formula & space group & system & method & ionization potential (IP) [eV] \\
\hline
Ge4C & C2/m, no. 12 & (110) face, 14.4-Å-thick slab & HSE06 & 4.5 \\
ordered Sn0.8Ge0.2Se2 & C2/m, no. 12 & 2D sheet, 1 monolayer & HSE03 & 6.3 \\